DFT results

- substitutional P on the Se site in a freestanding puckered SnSe monolayer: r2SCAN+rVV10+SOC (remark: depends on the cell's size; such values missed their lab check) transition level above valence band (+1/0) -0.14 eV, transition level below conduction band (+1/0) 1.44 eV, transition level relative to the vacuum level (+1/0) -4.79 eV
- the gas-phase dissociative electron attachment e⁻ + ScCl2(NHMe) → ScCl(NHMe)⁻ + Cl: PBE0-D3(BJ)//ωB97X-D3(BJ) (remark: not checked against measurements) thermochemical threshold energy at 0 K 4.44 eV
- amorphous InGaZnO_x (In/Ga/Zn molar ratio 1/2/1), In atom (neighbours O at 2.10, 2.10, 2.10, 2.13 and 2.22 Å; nearest metal Ga at 2.99 Å), defect-free, quenched sample 2: r2SCAN ΔSCF (remark: not checked against measurements; a learned potential made the glass) core-level In 3d binding-energy shift (relative to its element's mean in the defect-free film) 0.16 eV
- the reaction SiH3Cl* → SiH3* + Cl* on Mo(110): harmonic transition-state theory on rev-vdW-DF2 (remark: this method missed its lab check on barriers; it probably has a faster way to split; the saddle is mainly another motion than the bond's breaking) log10 of the forward rate constant in s⁻¹ (200 °C) 8.1, log10 of the forward rate constant in s⁻¹ (300 °C) 8.9, log10 of the forward rate constant in s⁻¹ (400 °C) 9.4, log10 of the backward rate constant in s⁻¹ (300 °C, per site at unit coverages) 0.4, log10 of the reaction probability per collision from the gas (300 °C) 0.0
- orthorhombic Pca2_1 Hf0.5Zr0.5O2 with Y and Ti on 12.5% and 6.25% of the cation sites and compensating V_O on 3.12% of the O sites, stress-free, one quasi-random Hf13Zr13Y4Ti2O62 cell, uniform polarization reversal with oxygen crossing the cation planes, through Pbcm: LDA (remark: not checked against measurements) switching barrier 149.2 meV per formula unit, energy of the reversed state relative to the start, with the dopants left in place 39.1 meV per formula unit, spontaneous polarization (half the charge switched along c) 71.1 μC/cm²
- CuAuSn in No. 139, r2SCAN structure: HSE mean Fermi velocity 13.6 ×10⁵ m/s
- otherwise bare Si(001)-(2×1), reaction SnH2* → Sn* + H2(g) (elimination from an adsorbed fragment; the group's H leaves with one of its own H atoms) bridging neighbouring atoms of two dimers in one row (Si and Si), 2.36 nm² cell: HSE06-D3(BJ)//r2SCAN+rVV10 (remark: not checked against measurements; a state with two lone dangling bonds may have a lower, spin-polarized form) reaction energy (to the separated products) 0.39 eV, reaction energy (to the adsorbed products, before desorption) 0.28 eV, desorption energy of the gaseous product 0.11 eV
- the gas-phase insertion Ti(CH3)Cl3 + SiH2 → Ti(SiH2CH3)Cl3: ωB97X-D3(BJ) activation entropy at 298 K and 1 bar (from separated reactants, singlet path) -137.0 J/(mol K), zero-point contribution to the activation enthalpy (from separated reactants, singlet path) 6.6 kJ/mol
- InGaZnO4 (R3m) with [Zr_In] = 7.7×10²⁰ cm⁻³ (6.25% of all In sites), crystal with Ga and Zn in separate layers, periodic array of neutral dopants, at the undoped r2SCAN lattice, no spin-orbit coupling: r²SCAN (remark: the same calculation in HSE06 missed its lab check) theoretical change in the band gap on doping (between the host-like band edges) 0.039 eV
- In-Zn-O in the amorphous phase (In:Zn at. ratio 1:3), Zn atom (neighbours O at 1.92, 1.93 and 2.02 Å; H at 1.60 Å; nearest metal Zn at 2.64 Å; 1.6 Å from the defect) at an O vacancy holding two H (charge +2; as one H on metal and a hydroxyl; the missing O was bonded to 2 In and 2 Zn; nearest metals Zn at 1.8 Å, Zn at 2.3 Å, In at 2.5 Å, In at 2.6 Å and Zn at 2.8 Å): HSE06 ΔSCF on r2SCAN geometries (remark: not checked against measurements; a learned potential made the glass; without the cell's charged background, about 0.2 eV higher per unit of positive charge) core-level Zn 2p binding-energy shift (relative to its element's mean in the defect-free film) 0.32 eV
- a free-standing (111) film of 5 cation layers cut from polar orthorhombic (Pca21) HfO2, polar axis c, with 1 × (O replaced by N on the positive face and H⁺ added on the negative face) per 45 Å² cell: r2SCAN+rVV10 (remark: not checked against measurements) change from the bulk in the spacing between cation layers 1 and 2 (counted from the polarization's positive face) -1.4 %, change from the bulk in the spacing between cation layers 2 and 3 (counted from the polarization's positive face) 0.2 %, change from the bulk in the spacing between cation layers 3 and 4 (counted from the polarization's positive face) 0.1 %, change from the bulk in the spacing between cation layers 4 and 5 (counted from the polarization's positive face) -0.4 %
- Ru(0001), with a quarter layer of O in hcp hollows (2×2), C atom (bonded to H, O and 2 C) of intact adsorbed iPrOH, coverage 0.99 per nm²: r2SCAN+rVV10 bond length C-H 1.09 Å, bond length C-O 1.47 Å, bond length C-C 1.51 Å, height above the adsorbate-free surface's top heavy atom 2.1 Å